Computed values

1. BaIn₂Te₂S₂ in Cccm, No. 66: r2SCAN+rVV10 distance to the next valence band 0.13 eV
2. RbNa₂PS₄ in P4̄2₁c, No. 114: r2SCAN+rVV10 distance to the next valence band 0.09 eV
3. NaLaCdBr₆ in P3̄1c, No. 163: r2SCAN+rVV10 distance to the next valence band 0.00 eV
4. Cs₃Pm₂YS₆ in C2/m, No. 12: r2SCAN+rVV10 distance to the next valence band 0.00 eV
5. ε-bismuth(III) oxide: r²SCAN distance to the next valence band 0.10 eV
6. TlInAl₂Br₈ in R3̄, No. 148: r2SCAN+rVV10 distance to the next valence band 0.73 eV
7. K2SbF5 in Cmcm: r²SCAN distance to the next valence band 0.08 eV
8. InPa(BO₃)₂ in C2/c, No. 15: r²SCAN distance to the next valence band 0.40 eV